{"formula": "FeSi-type RuSi", "sg": "P213", "case": "interstitial Cl", "xc": "HSE06", "remark": "an unsure finite-size correction; a lower state may be missing; spin-orbit coupling matters here, and is left out; a less sure level; this method missed its lab check", "(+1/0) CTL above the VBM [eV]": 0.37, "(+1/0) CTL below the CBM [eV]": 0.38}
{"formula": "Si (elemental silicon)", "case": "substitutional Cu impurity (CuSi), spin state with total moment 1 μB for defect charge 0 and 0 μB for defect charge -1", "xc": "HISS", "remark": "the spin is unsure", "generalized coordinate change ΔQ, charge states 0/-1 [amu^½ Å]": 2.97, "largest single-atom relaxation between charge states 0 and -1 [Å]": 0.21}
{"formula": "gas-phase dissociative electron attachment e⁻ + SiMe2(nPr) → SiMe2⁻ + nPr", "xc": "r²SCAN-D4//ωB97X-D3(BJ)", "remark": "not checked against measurements", "thermodynamic threshold energy at 0 K [eV]": 1.95}
{"formula": "adsorbed H2S on bare Co(0001)", "case": "coverage 1.19 per nm², reacted: split into S (on Co) and 2 × H (on Co), 2 S-H bonds opened", "xc": "vdW-DF2", "remark": "the same calculation in r2SCAN+rVV10 missed its lab check; other products may be lower", "reactive adsorption energy relative to the gas-phase molecule (negative = exothermic) [eV]": -1.90}
{"formula": "N_O in amorphous In-Ga-Zn-O (In:Ga:Zn = 1:4:1)", "case": "O site, d(Ga–O) = 1.81, 1.93, 1.94 Å in the defect-free cell, E_F = E_CBM, chemical potentials from ½N2 and ½O2", "xc": "HSE06 (relaxed in HSE06)", "remark": "a learned potential made the glass; not checked against measurements, and a related check on crystals missed; one site in one model", "energy of formation for charge state +1 [eV]": 5.78, "energy of formation for charge state 0 [eV]": 4.67}
{"formula": "wurtzite Al0.75Sc0.25N with Ga on 33.3% of the cation sites", "case": "stress-free, one quasi-random Al20Ga16Sc12N48 cell, single domain", "xc": "r²SCAN+rVV10", "remark": "this method missed its lab check", "piezoelectric coefficient d33 [pm/V]": 11.1, "piezoelectric coefficient d31 [pm/V]": -4.3, "piezoelectric coefficient d15 [pm/V]": -3.0, "piezoelectric strain coefficient d33,f of a laterally clamped film, along c [pm/V]": 6.95}
{"formula": "Pca2₁ Hf0.5Zr0.5O2 with 6.25% Cd on cation sites, compensated by vacancies on 3.12% of O sites", "case": "0 GPa, Hf15Zr15Cd2O62 quasirandom supercell, single configuration, single domain, 1-axis on the long axis, 3-axis on the polarization vector as defined from cubic fluorite", "xc": "LDA", "remark": "not checked against measurements", "stiffness tensor element c11 [GPa]": 375, "stiffness tensor element c22 [GPa]": 368, "stiffness tensor element c33 [GPa]": 371, "stiffness tensor element c23 [GPa]": 134, "stiffness tensor element c13 [GPa]": 134, "stiffness tensor element c12 [GPa]": 160}
{"formula": "amorphous In-Ga-Zn-O (In:Ga:Zn = 5:1:6)", "case": "O atom (neighbours Zn at 1.90 Å (which has 4 O), In at 2.10 Å (6 O), In at 2.16 Å (6 O)), undefected host, quenched structure no. 2, broadening width 1 eV, energies corrected to reproduce the experimental peak in ZnO", "xc": "r²SCAN with half a core hole", "remark": "such values missed their lab check; a learned potential made the glass", "photon energy at which the O K-edge absorption cross section first reaches 0.25 Mb [eV]": 531.22, "O K-edge XAS centroid (528–548 eV) [eV]": 538.34, "O K-edge XAS peak position (1st of 2 peaks) [eV]": 533.7, "hν at the 2nd of 2 O K-edge absorption maxima [eV]": 538.2}
{"formula": "Ir", "sg": "Fm-3m", "case": "free-standing 0.68 nm thick (110) film, 5 atomic layers, with 9.5 O atoms/nm² adsorbed in an ordered layer on the top face, 300 K, current along [1-10]", "xc": "RPBE on rescaled r²SCAN geometries", "remark": "not checked against measurements", "Sharvin conductance per unit width [G₀/nm]": 10.4, "G_ballistic/A [×10¹⁵ S/m²]": 1.17, "ballistic conductance per area normalized to the bulk value": 0.588, "CRTA conductivity divided by the bulk value at identical τ": 0.350}
{"formula": "gas-phase NH3 activation by Pt(CH3)2(CO) through oxidative addition to yield PtH(CH3)2(NH2)(CO)", "xc": "ωB97X-D3(BJ)", "remark": "a species has a lower, rearranged form", "Hirshfeld (stockholder) charge of platinum in the product [e]": 0.41}
{"formula": "non-crystalline Ga2O3", "case": "O atom (of a hydroxyl; neighbours Ga at 1.84 Å (which has 4 O), Ga at 1.94 Å (3 O); H at 1.044 Å; 1.04 Å from the defect) at interstitial H (charge -1; as a hydroxyl; nearest metals Ga at 2.5 Å, Ga at 2.6 Å, Ga at 2.6 Å, Ga at 2.7 Å and Ga at 3.0 Å)", "xc": "HSE06 ΔSCF on r²SCAN geometries", "remark": "a learned potential made the glass; metals trap two of the electrons, and in HSE06 such forms are almost never as stable as charge +1; without the cell's charged background, about 0.2 eV higher per unit of positive charge", "O 1s core-level shift (CLS) from the mean O binding energy in the pristine film [eV]": 0.31}
{"formula": "an adlayer of acac on Cu(111)", "case": "0.9 nm² cell, acac: acetylacetonate", "xc": "r²SCAN+rVV10//rev-vdW-DF2", "remark": "not checked against measurements", "average formation energy per adsorbate at a coverage of 1.1 nm⁻², relative to gas-phase CH4, H2O and H2 [eV]": 5.29, "average formation energy per adsorbate at a coverage of 2.2 nm⁻², relative to gas-phase CH4, H2O and H2 [eV]": 5.20, "average formation energy per adsorbate at a coverage of 3.3 nm⁻², relative to gas-phase CH4, H2O and H2 [eV]": 5.33, "average formation energy per adsorbate at a coverage of 4.4 nm⁻², relative to gas-phase CH4, H2O and H2 [eV]": 5.60, "average formation energy per adsorbate at a coverage of 5.5 nm⁻², relative to gas-phase CH4, H2O and H2 [eV]": 6.19}
{"formula": "Mo(110) (clean surface)", "case": "reaction Mo(C6H6)2 → C12H11Mo* + H* (by C-H scission) at a full inhibitor layer of aniline (bound by aniline → C6H6N* + ½ H2; 2.6 per nm²), less one molecule per cell,, simulation cell cross-section 1.54 nm²", "xc": "r²SCAN+rVV10", "remark": "not checked against measurements; a structure isn't fully relaxed", "apparent barrier (transition state vs. separated reactants) [eV]": -1.05, "E_TS(inhibited) − E_TS(uninhibited), each at its best site [eV]": 2.30, "E(adsorbed products) − E(separated reactants) [eV]": -2.16}
{"formula": "CaCu4Al8", "sg": "I4/mmm", "case": "r2SCAN structure", "xc": "r²SCAN + Boltzmann transport with a constant relaxation time", "remark": "this method missed its lab check on Hall coefficients for a constant mean free path", "ordinary low-field Hall coefficient R_H for B ∥ a at 295 K (negative for electrons) [×10⁻¹⁰ m³/C]": 6.46, "low-field ordinary Hall coefficient R_H at 295 K for B ∥ c [×10⁻¹⁰ m³/C]": 2.47, "ordinary R_H at 295 K (low-field limit, directional average, negative if electron-like) [×10⁻¹⁰ m³/C]": 5.13}
{"formula": "rutile TiO2 with 1 Ba for Ti and 1 O vacancy in 12 formula units", "case": "lowest arrangement found, stress-free, space group P1", "xc": "HSE06 on r²SCAN+rVV10 geometries", "remark": "not checked against measurements; the rutile cell is probably only metastable; the rutile cell is partly reconstructed; the rutile cell can't hold a distortion that may lower it", "computed VBM–CBM gap [eV]": 3.8}
{"formula": "dissociation of cyclic CH(SiCl)CHCHCHCH* into (Cp)* + SiCl* on Ni/Si-terminated NiSi(111)", "xc": "harmonic transition-state theory on optB88-vdW//rev-vdW-DF2", "remark": "the same calculation in rev-vdW-DF2 missed its lab check on barriers; the saddle has no imaginary mode on a rigid slab", "log10(k_f/s⁻¹) at 200 °C": 6.8, "log10(k_f/s⁻¹) at 300 °C": 7.9, "log10(k_f/s⁻¹) at 400 °C": 8.7, "log10 of the reverse rate constant in s⁻¹ at 300 °C, per site at unit coverages": 0.7}
{"formula": "N vacancy in a stack of monoclinic ZrO2(010) between TiN(001) electrodes with 5.5 more O per nm²", "case": "4.3 Å deep in the electrode from interface 1, site with 6 Ti nearest neighbours, areal density 9.2×10¹³ cm⁻²", "xc": "LAK", "remark": "one site in one model; only its sign was checked against measurements", "ΔΦ_e, positive for increasing effective work function [eV]": 0.01}
{"formula": "tetragonal PbTiO3", "sg": "P4mm", "case": "interstitial C, in the growth that favours it most, with chemical potentials relative to the elements of 0 eV for C", "xc": "r²SCAN with HSE06 band edges", "remark": "a lower state may be missing; not checked against measurements", "defect formation energy at the valence band maximum (q = +4) [eV]": -3.40, "defect formation energy at the valence band maximum (q = +2) [eV]": 0.63, "defect formation energy at the valence band maximum (q = +1) [eV]": 2.84, "defect formation energy at the valence band maximum (q = 0) [eV]": 4.70, "defect formation energy at the valence band maximum (q = -1) [eV]": 6.84, "defect formation energy at the valence band maximum (q = -2) [eV]": 9.33}
{"formula": "the reaction Ru(CO)2* → Ru(CO)* + CO* on Ru(0001) precovered with 7.9 CO per nm²", "case": "1.02 nm² cell", "xc": "RPBE//rev-vdW-DF2", "remark": "this method puts whole depositions too far uphill; an adsorbed state may be short-lived", "surface reaction energy ΔE, each adsorbate in its own cell [eV]": 0.91}
{"formula": "beta-Si3N4", "sg": "P63/m", "case": "Re on Si's site, net spin 2 μB at charge -5 and 1 μB at charge -6", "xc": "HISS", "remark": "an unsure charge correction; such values missed their lab check", "vertical excitation energy from the defect level to the CBM, initial charge state -6 [eV]": 1.12, "classical (Franck-Condon) emission energy for radiative hole capture at charge -6 [eV]": 5.51}
{"formula": "NiAs-type NiBi", "sg": "P63/mmc", "xc": "TASK", "remark": "not checked against measurements", "a-axis ρ₀λ figure of merit in the constant-mean-free-path approximation [×10⁻¹⁶ Ω m²]": 8.41, "ρλ along the c axis at constant λ [×10⁻¹⁶ Ω m²]": 10.5, "orientation-averaged ρ₀λ figure of merit in the constant-mean-free-path approximation [×10⁻¹⁶ Ω m²]": 9.01}
{"formula": "acetic acid (HAc) on a bare (100)-oriented TiN substrate", "case": "not dissociated, surface concentration 0.86E14 cm-2", "xc": "r²SCAN+rVV10", "net QTAIM charge of the adsorbate [e]": -0.11, "work function change upon adsorption [eV]": -0.39}
{"formula": "Sc,W-codoped polar orthorhombic Hf0.5Zr0.5O2 (Pca2₁) with 6.25% Sc and 3.12% W on the cation sites", "case": "0 GPa, Zr15Hf14Sc2WO64 quasirandom supercell, single configuration, single domain, 1-axis on the long axis, 3-axis on the polarization vector as defined from cubic fluorite", "xc": "PBEsol", "remark": "not checked against measurements", "piezoelectric coefficient d33 [pm/V]": -2.3, "piezoelectric coefficient d31 [pm/V]": -3.6, "piezoelectric coefficient d32 [pm/V]": -2.3, "piezoelectric coefficient d15 [pm/V]": -3.5, "piezoelectric coefficient d24 [pm/V]": 8.4, "piezoelectric strain coefficient d33,f of a laterally clamped film, along c [pm/V]": -4.09}
{"formula": "SiCl3I* ⟶ SiCl3* + I* at the Ni-terminated (100) facet of δ-phase Ni2Si (lattice constants b < a < c)", "xc": "r²SCAN+rVV10//rev-vdW-DF2", "remark": "the same calculation in rev-vdW-DF2 missed its lab check", "energy barrier for the surface reaction from the adsorbed initial state [eV]": 0.59, "energy of the activated complex relative to the reactant in the gas phase [eV]": -0.92}
{"formula": "Nb", "sg": "Im-3m", "case": "B migration by the interstitial mechanism, path: the lowest for long-range travel", "xc": "RPBE", "remark": "an unconfirmed saddle; the same calculation in PBEsol missed its lab check", "lowest eigenvalue of the saddle-point elastic dipole tensor relative to the orientation-averaged ground state (positive for lattice expansion) [eV]": -6.6, "middle eigenvalue of ΔP = P_saddle − ⟨P_ground state⟩, with ⟨ ⟩ the average over orientations (positive for lattice expansion) [eV]": 3.8, "largest principal value of the saddle-point elastic dipole tensor relative to the orientationally averaged ground-state dipole tensor (positive for lattice expansion) [eV]": 3.8}
{"formula": "rutile tin(IV) oxide", "sg": "P4_2/mnm", "case": "Sn-site Hf (HfSn), neutral defect, directionally averaged", "xc": "PBEsol (partly with r²SCAN force constants) + T-matrix and Boltzmann transport", "remark": "the same calculation in r2SCAN missed its lab check", "phonon thermal conductivity at room temperature and a defect density of 1 × 10¹⁷ cm⁻³ [W/m·K]": 38.4, "lattice component of the thermal conductivity at room temperature with 1 × 10¹⁸ defects per cm³ [W/m·K]": 38.3, "phonon thermal conductivity at room temperature and a defect density of 1 × 10¹⁹ cm⁻³ [W/m·K]": 37.4, "κ_L at room temperature with 1 × 10²⁰ defects/cm³ [W/m·K]": 31.7, "k_L (300 K, defect conc. 1e21 cm⁻³) [W/m·K]": 18.4}
{"formula": "amorphous In-Ga-Zn-O (In:Ga:Zn = 3:2:1)", "case": "O atom (bonded to 3 In and 1 Zn; 3.88 Å from the defect) at an O vacancy holding one H (charge -1; as H on metal; the missing O was bonded to 2 In and 2 Ga; nearest metals Ga at 2.0 Å, In at 2.1 Å, In at 2.2 Å, Ga at 2.2 Å and In at 3.5 Å)", "xc": "r2SCAN", "remark": "not checked against measurements; a learned potential made the glass; metals trap two of the electrons, and in HSE06 such forms are almost never as stable as charge +1; without the cell's charged background, about 0.2 eV higher per unit of positive charge; with the core hole its sign may differ", "initial-state O 1s core-level binding energy shift relative to the O average in the defect-free film [eV]": -0.42, "change in the atom's initial-state O 1s binding energy on introducing the defect [eV]": -0.26}
{"formula": "Be-doped rock-salt MgO (2 Be replacing Mg in 16 formula units)", "case": "single quasirandom P1 structure, (001) thin film at a biaxial misfit strain of +1%, pseudocubic lattice parameters a ≤ b", "xc": "PBEsol on r²SCAN+rVV10 geometries", "remark": "this method missed its lab check", "optical dielectric constant along the a axis": 3.19, "ε_∞ (E ∥ b)": 3.21, "high-frequency dielectric constant along c": 3.17}
{"formula": "Al3Sc", "sg": "Pm-3m", "case": "free-standing 3.07 nm thick (111) film, 13 atomic layers, with 3.5 N atoms/nm² adsorbed in an ordered layer on the top face, 300 K, current along [10-1]", "xc": "r2SCAN", "remark": "not checked against measurements", "Sharvin conductance per unit width [G₀/nm]": 14.0, "G_ballistic/A [×10¹⁵ S/m²]": 0.354, "ballistic conductance per area normalized to the bulk value": 0.619, "CRTA conductivity divided by the bulk value at identical τ": 0.392, "ballistic conductance normalised by that of the bare film for the same transport direction": 0.939}
{"formula": "m-hafnium(IV) oxide", "case": "B at an interstitial site (B_i), charge -1, atom: O with 1 B at 1.41 Å and 3 Hf at 2.12 to 2.27 Å, 1.4 Å from the defect", "xc": "HSE06 ΔSCF on r²SCAN geometries", "remark": "such values missed their lab check", "O 1s binding energy shift with respect to the corresponding site in the pristine bulk [eV]": 1.56, "O 1s BE shift referenced to the mean over O sites in the pristine host [eV]": 1.30}
{"formula": "W(110) (clean surface)", "case": "bis(ethylbenzene)molybdenum adsorbed on a full inhibitor layer of 3-hexyne (bound by hexyne → C6H9* + ½ H2; 3.4 per nm²), simulation cell cross-section 1.48 nm²", "xc": "rev-vdW-DF2//r²SCAN+rVV10", "remark": "not checked against measurements; a structure isn't fully relaxed", "non-dissociative adsorption energy (negative if bound) [eV]": -0.76}
{"formula": "Al/Co-terminated CoAl(110): Al(Me-amd)(C2H5)* -> Al(C2H5)* + Me-amd*", "case": "Me-amd: N,N'-dimethylacetamidinate", "xc": "r²SCAN+rVV10//rev-vdW-DF2", "remark": "this method puts whole depositions too far uphill; the slab's lower magnetic state isn't used", "surface reaction energy ΔE, each adsorbate in its own cell [eV]": -0.29}